Computed values

According to r2SCAN, YNi3P2 [C2/m] has a plasma frequency ωp of 2.24 eV, a root-mean-square Fermi velocity of 2.25 ×10⁵ m/s, a figure of merit ρ0λ of 23.9 ×10⁻¹⁶ Ω m², a minimum plasma frequency of 1.82 eV, a largest intraband plasma frequency of 2.83 eV and a product of resistivity and electron mean free path along the most favourable axis of 16.6 ×10⁻¹⁶ Ω m².